Simulation summary

harmonic transition-state theory on optB88-vdW//rev-vdW-DF2 run on the reaction Mo(PF3)* → Mo* + PF3* on Mo(110) (remark: the same calculation in rev-vdW-DF2 missed its lab check on barriers; no saddle, as the path falls straight to the products) finished: 200 °C forward rate constant, log10(k/s⁻¹) = 10.2, 300 °C forward rate constant, log10(k/s⁻¹) = 10.6, 400 °C forward rate constant, log10(k/s⁻¹) = 10.9, log10 of the backward rate constant in site⁻¹ s⁻¹ at 300 °C and unit coverages = 12.5
HSE06 run on an O vacancy holding one H in amorphous In-Ga-Zn oxide (In:Ga:Zn = 5:1:3), mean over 5 sites with 3 In + 1 Zn around the site, Fermi level at the conduction band minimum, against ½O2 and ½H2 (remark: a learned potential made the glass; not checked against measurements) finished: energy of formation for charge state +1 = 2.72 eV
LAK on r2SCAN geometries run on amorphous indium zinc oxide with an atomic In:Zn ratio of 2:1, In atom (bonded to 6 O at 2.05 to 2.30 Å), quenched structure 2, no defects (remark: such values missed their lab check, which had only other elements; a learned potential made the glass) finished: nuclear quadrupole interaction constant C_Q(¹¹⁵In) = -170 MHz
r2SCAN+rVV10 run on bare Ir(111), Br atom (bonded to 3 Ir of the surface; one of 2 alike) of reacted Br2 (split into 2 × Br (on Ir)), coverage 0.98 per nm² (remark: other products may be lower) finished: closest Br–Ir contact distance to the surface = 2.60 angstrom, d_max(Br–Ir_surf) = 2.61 angstrom, vertical position with respect to the top non-H surface atom prior to adsorption = 2.1 angstrom
r2SCAN+rVV10 run on amorphous TiO2 with 4.1 OH per nm², reaction OH* + EtOH → OEt* + H2O (EtOH = ethanol), 1.46 nm² cell (remark: one patch of a glass that a learned potential made) finished: Ti-O distance of the bond formed in the reaction, in the product geometry = 1.76 angstrom
GGA-PBEsol run on low-cristobalite SiO2(101) (single-silanol coverage: 4.9 nm⁻²), band of the O-H stretch of weakly hydrogen-bonded OH bonded to Si (the lower in wavenumber of 2 such; one mode per cell) at the reacting site before the step Hf-O-H* + HfCl4 → Hf-O-HfCl3* + HCl (earlier: HfCl4 binds at O-H and loses Cl as HCl, then H2O replaces the grafted group's Cl with OH, releasing HCl (three times)), supercell cross-section 1.6 nm² (remark: not checked against measurements; rough, from few k-points) finished: integrated IR absorption intensity per cell, summed over both in-plane polarisations = 530 km/mol
transition-state theory on HSE06-D3(BJ)//r2SCAN+rVV10 run on native copper oxide modeled as Cu2O(100) with 5.6 bridging OH nm⁻², reaction O-H* + Mo(NtBu)2(NMe2)2 → O-Mo(NtBu)(NHtBu)(NMe2)2* (Mo(NtBu)2(NMe2)2 = bis(tert-butylimido)bis(dimethylamido)molybdenum), 10 Pa gas pressure, 1.43 nm² cell (remark: r2SCAN+rVV10 missed its lab check on sticking probabilities; a higher saddle may lie on the way; an unconfirmed saddle; from a constrained structure, not a true saddle; the product can fall back, so it assumes a further step that takes 1 s; with estimated vibrations) finished: common logarithm of the net per-site reaction rate in s⁻¹ at 150 °C, competition from other reactions ignored = -1.2, common logarithm of the net per-site reaction rate in s⁻¹ at 250 °C, competition from other reactions ignored = -4.6, common logarithm of the net per-site reaction rate in s⁻¹ at 350 °C, competition from other reactions ignored = -6.9, common logarithm of the net per-site reaction rate in s⁻¹ at 450 °C, competition from other reactions ignored = -8.6
r2SCAN on HSE06 geometries run on carbon (C) (space group Fd-3m), B_C–V_C complex, charge 0, spin 1/2, about Cs symmetry, nucleus: C with 4 C at 1.53 to 1.55 Å, 2.43 Å from the atom with the most spin, mean of 2 alike (remark: may be spin-contaminated) finished: N↑ − N↓ in the atom's Voronoi cell = 0.032 electrons